Crystal; Functional; Remark; 0 K thermochemical limit for the reaction [eV]
gas-phase dissociative electron attachment e⁻ + RhCp(C2H4)(CO) → Rh(C2H4)(CO) + Cp⁻; B2GP-PLYP-D3(BJ)//ωB97X-D3(BJ); not checked against measurements; 2.13